Calculations on VMoN$_2$ (R$\bar{3}$m, no. 166) (on the lattice of ZrMoN2) with DFT (PBE) yield a net magnetic moment of 0.36 μB/atom. Calculations on KMo$_3$Te$_3$ (P6$_3$/m, no. 176) with DFT-LDA yield a volume of 24.7 Å³/atom. Calculations on VMnNiGa (P-43m) with DFT (PBE) yield a largest spin moment on one atom of 0.000 μB. Calculations on a 2D slab of platinum ditelluride (PtTe$_2$) with HSEsol yield an ionization energy of 5.14 eV. With DFT-LDA, we obtain for lithium metathiogermanate (Li$_2$GeS$_3$) (Cc, no. 9) (+3.38% shear strain between [001] and [010]) (remark: doubtful) a hole mass (harmonic mean over directions) of 0.760 m_e. With DFT (r2SCAN), we obtain for rutile vanadium(IV) oxide (P4$_2$/mnm, no. 136) a density of states within about 0.2 eV of the Fermi level of 0.433 states/eV per atom, a spin polarisation near the Fermi level of 100 % and a largest spin moment on one atom of 1.109 μB. Calculations on HfSSe (P3m1, no. 156) with optB88-vdW yield an elastic constant C33 of 45.37 GPa and an elastic constant C44 of 12.34 GPa. Calculations on Y$_3$In$_3$AlGaN$_8$ (Cm, no. 8) (+1.2% uniaxial strain along [001]) with DFT-LDA yield a volume of 12.1 Å³/atom. Calculations on CoAlO$_3$ (R$\bar{3}$, no. 148) (at 3 GPa) with AM05 yield a volume of 8.4 Å³/atom. With DFT-LDA, we obtain for w-boron nitride an elastic constant C33 of 1109 GPa, an elastic constant C44 of 351.9 GPa, a Poisson's ratio (Hill average) of 0.123, a Vickers hardness (empirical estimate) of 62.09 GPa, a longitudinal speed of sound in a polycrystal of 16.40 km/s and a transverse speed of sound in a polycrystal of 10.75 km/s. Measurements on BN (P63mc) find a Knoop hardness of 34 GPa (wurtzite (w-BN)), a longitudinal speed of sound of 16000 m/s (wurtzite, orientational average, inelastic X-ray scattering) and a transverse speed of sound of 11450 m/s (wurtzite, orientational average, inelastic X-ray scattering). Measurements on BN (cubic, F-43m) find a Poisson's ratio of 0.121 (298 K, isotropic aggregate average from single-crystal elastic constants). With DFT (PBEsol), we obtain for Cd5HgSe6 (P3m1) (remark: without LO-TO splitting) a highest zone-center phonon frequency of 196 cm-1. With DFT (r2SCAN), we obtain for Ni$_2$FeMo (P4/mmm, no. 123) a density of states within about 0.2 eV of the Fermi level of 0.655 states/eV per atom, a mean Fermi velocity of 3.954 10⁵ m/s, a spin polarisation near the Fermi level of -12.96 % and a largest spin moment on one atom of 3.013 μB.